Calculated properties

| Crystal | Symmetry | System | Functional | Result |
|---|---|---|---|---|
| MgAg2Ga2 | R-3m | - | DFT-r2SCAN | colour parameter L* 88; redness (a*) -1; b* value -4; chroma (C*ab) 4 |
| SrLaMg10 | Pmmm | - | DFT-r2SCAN | La 5d orbital occupancy per atom 3.0; band center ε_5d − EF of occupied La states -1.16 eV; La 4f orbital occupancy per atom 0.1; band center ε_4f − EF of occupied La states -0.82 eV |
| CsCl-type LuCd | Pm-3m, #221 | - | DFT-r2SCAN | Lu-5d N(EF) per eV per Lu atom 0.95; Lu-4f N(EF) per eV per Lu atom 0.001; Cd-4d N(EF) per eV per Cd atom 0.019 |
| intermetallic Rh₂TaSn | I4/mmm, #139 | tin-119 Mössbauer spectra | DFT-r2SCAN | δIS (Sn, rel. to CaSnO₃ or SnO₂) 1.24 mm/s; QS(Sn) -0.86 mm/s; Vzz(Sn) 10.4 ×10²¹ V/m²; (Vxx − Vyy)/Vzz at the Sn site 0.00 |
| AgTiF₆ (silver titanium fluoride) | C2/m, #12 | - | r2SCAN+rVV10 | band-gap shift per unit pressure 126 meV/GPa; computed bandgap volume deformation potential αV -1.84 eV; relative change in magnetic moment per unit volumetric strain, (dM/M)/(dV/V) -0.01; hydrostatic bulk modulus 14.6 GPa |
| cuprostibite (Cu₂Sb) | - | - | DFT-r2SCAN | real part ε1 of the complex permittivity for 633 nm light 2.9; imaginary part of the dielectric function at 633 nm 12 |
| intermetallic Mo₅Cr₁₁ | Pm, #6 | - | DFT-r2SCAN | plasma energy 2.81 eV; square root of the mean-square Fermi velocity 4.27 ×10⁵ m/s; ρλ 29.0 ×10⁻¹⁶ Ω m²; lowest plasma frequency ωp 2.77 eV; maximum plasma frequency 2.86 eV; resistivity × MFP along the best axis 28.2 ×10⁻¹⁶ Ω m² |
| Rb₂GdYO₄ (rubidium gadolinium yttrium oxide) | P-3m1, #164 | - | DFT-r2SCAN | ΔHf -2.91 eV/atom |